{"formula": "orthorhombic HfSi (001) on top of tetragonal TeO2 (110)", "xc": "r²SCAN+rVV10", "shortest interfacial contact distance [Å]": 1.91, "interface dipole [eV]": -0.33}
{"formula": "Fm-3m CoSi2(111) on I41/a CaMoO4(112)", "xc": "r²SCAN+rVV10", "shortest interfacial contact distance [Å]": 1.70, "interface dipole [eV]": 1.03}
{"formula": "interface between Cu (001) and C (111) (diamond structure)", "xc": "r²SCAN+rVV10", "remark": "this method failed its lab check", "interfacial work of separation [J/m2]": 1.43, "adhesion work (no more than twice the surface energy of the metal) [J/m2]": 1.43, "contact angle [degrees]": 107, "measured": "Cu on C (diamond): work of adhesion = 0.2 J/m² (single crystal, liquid metal, approximate value)"}
{"formula": "MoNi4 on AlGaAs2 (001)", "xc": "r²SCAN with HSE06 band edges", "remark": "this method failed its lab check", "φBn [eV]": 0.92, "φBp [eV]": 0.82}